Simulation summary

Crystal & Space group & Method & Excess enthalpy over a mechanical mixture of Cm Zn$_3$BPO$_7$ and Cm Cd$_3$BPO$_7$ [meV atom⁻¹] \\
\hline
ordered Zn$_{1.5}$Cd$_{1.5}$BPO$_7$ & P1 & DFT-PBEsol & -0.799 \\